DFT results

rev-vdW-DF2 run on Si(CH3)2 on Pt(111) finished: shortest bond from adsorbate Si to surface Pt = 2.35 Å, C-H bond length within the adsorbate = 1.10 Å, C-Si bond length within the adsorbate = 1.88 Å